Calculated properties

Compound & Space group & Case & Method & Remark & Result \\
\hline
Zr2AlC & R3m & - & r2SCAN+SOC & - & density of states within about 0.4 eV of the Fermi level 0.396 states/eV per atom \\
SrAgPO4 & Cmcm & - & DFT (PBEsol) & - & bulk modulus 93 GPa \\
AgCuAu2Ba4As4 & Imm2, No. 44 & - & PET-MAD-S 1.6 (machine-learned potential) & - & transverse speed of sound in a polycrystal 2.064 km/s; elastic Debye temperature 227.4 K \\
TlKRb2Br4 & P2/m, No. 10 & - & r2SCAN meta-GGA & - & lowest optical phonon at the zone centre (negative if imaginary) 29.17 cm⁻¹; mean electronic relative permittivity 2.814; long-wavelength refractive index (mean over directions) 1.677 \\
Al4InSb5 & R3m, No. 160 & - & MS0 & - & energy of formation -0.23 eV/atom \\
IrLaGe3 & I4mm, No. 107 & - & r2SCAN meta-GGA & - & volume 20.0 Å³/atom \\
CaSrO2 & I41/amd, No. 141 & +1.5% uniaxial strain along [110] & r2SCAN meta-GGA & - & static permittivity 21.8 \\
TiReB2 & Amm2, No. 38 & - & DFT (PBEsol) & - & density of states within about 0.2 eV of the Fermi level 0.421 states/eV per atom; mean Fermi velocity 4.722 10⁵ m/s; shear modulus (Hill average) 212.0 GPa; Young's modulus (Hill average) 517.7 GPa; Poisson's ratio (Hill average) 0.221; longitudinal speed of sound in a polycrystal 7.395 km/s \\
GaAgS2 & P3m1, No. 156 & - & DFT (PBEsol) & - & highest zone-centre vibration of the computed cell 367.7 cm⁻¹ \\
LiAu & Pmma, No. 51 & - & r2SCAN meta-GGA & - & energy of formation -0.54 eV/atom \\
AuRbS & Cmcm, No. 63 & - & PET-OMAD-S (machine-learned potential) & without LO-TO splitting & top optical phonon 327 cm-1 \\
Zn3Pt & P4/mmm, No. 123 & - & r2SCAN meta-GGA & - & density of states within about 0.4 eV of the Fermi level 0.263 states/eV per atom; highest zone-centre vibration of the computed cell 187.5 cm⁻¹ \\